At the r2SCAN meta-GGA level, Zr5CN4 in C2/m (+1.6% biaxial strain in the (100) plane) shows an electronic DOS in a window of about ±0.2 eV centered on the Fermi energy of 0.290 states/eV per atom, a ΔE vs. the undeformed cell of 9.598 meV atom⁻¹ and a half-trace of the in-plane stress tensor (compression negative) of 7.870 GPa.
According to DFT-LDA, a sheet of GaS (+1.2% biaxial strain in its plane) has a lowest zone-center optical phonon frequency (negative if imaginary) of 68.84 cm⁻¹.
At the rVV10 level, Ge2STe in P4/mmm (at 6 GPa) shows a volume per atom of 22.9 Å3/atom.
Experiment gives Ge3N4 (phase not stated) a formation enthalpy of -15.1 kcal/mol (298 K). According to r2SCAN+D3(BJ), γ-Ge3N4 in Fd-3m (remark: doubtful: it includes the strain energy of another functional's geometry) has a formation energy per atom of -0.13 eV per atom.
According to DFT-LDA, lithium manganese rhodium oxide (Li7Mn4RhO12) in C2 (remark: doubtful: it includes the strain energy of another functional's geometry) has a formation energy per atom of -1.99 eV per atom.
At the vdW-DF-cx level, tungsten molybdenum nitride (WMoN2) in P3m1 (remark: doubtful: it includes the strain energy of another functional's geometry) shows a formation energy per atom of -0.72 eV per atom.
At the GGA-PBE level, half-Heusler DyPtBi (+3.6% biaxial strain in the (001) plane) shows a magnetic moment of 1.62 μ_B/atom.
At the GFN1-xTB (tight binding) level, Al4P3As in R3m (+4.5% shear strain between [1-100] and [0001]) shows a ΔE vs. the undeformed cell of 4.309 meV atom⁻¹ and a shear stress of 1.451 GPa.